At the DFT-HSE06 level, Ta incorporated on the Y sublattice in ThSi2-type yttrium disilicide (25% Ta doping) shows a DOS within ~0.4 eV of E_F of 0.299 states/eV per atom.
At the r2SCAN+SOC level, Ca2Pt2GaSn3 (Cm) shows a DOS within ~0.4 eV of E_F of 0.313 states/eV per atom.
At the optPBE-vdW level, AlB3PSb2As (Pm) shows a DOS within ~0.4 eV of E_F of 0.064 states/eV per atom.
According to HSE03, HfTi2NbN4 (P4mm) has a DOS within ~0.4 eV of E_F of 0.335 states/eV per atom.
According to DFT-PBEsol, La incorporated on the Y sublattice in YZnNiGe2 (I-4m2) (1 in every 5 substituted) has a DOS within ~0.4 eV of E_F of 0.262 states/eV per atom.
According to DFT-HSE06, the neutral Pd vacancy (site 3 of 3) in La2Pd4GeAs3 (P-4m2) (30-atom host supercell) has a DOS within ~0.4 eV of E_F of 0.360 states/eV per atom.
At the DFT-PBEsol level, a neutral In antisite on the Zn site (5-fold site) in Ba2AgZn3In4 (P-4m2) (30-atom host supercell) shows a DOS within ~0.4 eV of E_F of 0.511 states/eV per atom.
According to GAM, Na substituting for Ti in B2 TiRu (Pm-3m) (1 in 16) has a DOS within ~0.4 eV of E_F of 0.366 states/eV per atom.
According to DFT-r2SCAN, Sc4AsSb2Bi (P2/m) has a DOS within ~0.4 eV of E_F of 0.165 states/eV per atom.
According to DFT-PBEsol, the neutral Mo vacancy (site 2 of 2) in W5Mo3 (P4/mmm) (32-atom host supercell) has a DOS within ~0.4 eV of E_F of 0.590 states/eV per atom.
According to DFT-r2SCAN, Ca3Mg7Ag4 (C2/m) has a DOS within ~0.4 eV of E_F of 0.500 states/eV per atom.
According to DFT-PBEsol, Mg5Y (R32) has a DOS within ~0.4 eV of E_F of 0.632 states/eV per atom.
According to HSEsol, a neutral S antisite on the Zr site in Hf2Zr2NbS10 (P-3m1) (45-atom host supercell) has a DOS within ~0.4 eV of E_F of 0.166 states/eV per atom.
At the DFT-PBEsol level, a neutral Nb antisite on the Mo site in Hf2NbMo3 (R-3m) (24-atom host supercell) shows a DOS within ~0.4 eV of E_F of 0.770 states/eV per atom.
At the DFT-PBEsol level, a neutral C interstitial in NbIr7 (Fm-3m) (32-atom host supercell) shows a DOS within ~0.4 eV of E_F of 0.718 states/eV per atom.
At the r2SCAN+rVV10 level, Co2Cu2Al3 (Cm) (remark: doubtful: the run may have ended in a false, metastable or unconverged electronic or spin state) shows a DOS within ~0.4 eV of E_F of 0.383 states/eV per atom, a spin polarization near the Fermi level of -32.98 % and a maximum atom-resolved spin moment of 1.604 Bohr magnetons.
According to rev-vdW-DF2, HfAuAg (I4mm) has a DOS within ~0.4 eV of E_F of 0.485 states/eV per atom.
At the r2SCAN+rVV10 level, Fe incorporated on the Cu sublattice in Pt7Cu2 (P-31m) (1 in every 6 substituted) shows a DOS within ~0.4 eV of E_F of 0.921 states/eV per atom, a spin polarization near the Fermi level of -4.13 %, a cell spin magnetic moment of 5.285 Bohr magnetons and a maximum atom-resolved spin moment of 3.630 Bohr magnetons.
According to DFT-HSE06, NbMoCN (P-6m2) has a DOS within ~0.4 eV of E_F of 0.277 states/eV per atom.
According to DFT-PBEsol, Cu incorporated on the Ni sublattice in Pd5Ni4 (Immm) (25% Cu doping) has a DOS within ~0.4 eV of E_F of 1.402 states/eV per atom, a spin polarization near the Fermi level of -48.77 %, a cell spin magnetic moment of 3.555 Bohr magnetons and a maximum atom-resolved spin moment of 0.830 Bohr magnetons.
According to DFT-r2SCAN, Ta5W3 (R32) has a DOS within ~0.4 eV of E_F of 0.905 states/eV per atom and a ΔH_mix from the Pm-3n end members W and Ta of 11.20 meV atom⁻¹.
At the BEEF-vdW level, Bi substituting for Sn in AuSnAs (P3m1) (1 in 9) shows a DOS within ~0.4 eV of E_F of 0.516 states/eV per atom.
At the optB88-vdW level, Sb incorporated on the Al sublattice in B2 ruthenium aluminide (Pm-3m) (25% Sb doping) shows a DOS within ~0.4 eV of E_F of 0.481 states/eV per atom.
According to DFT-HSE06, Li substituting for Ag in AuAgIn4 (P4/mmm) (1 in 4) has a DOS within ~0.4 eV of E_F of 0.303 states/eV per atom.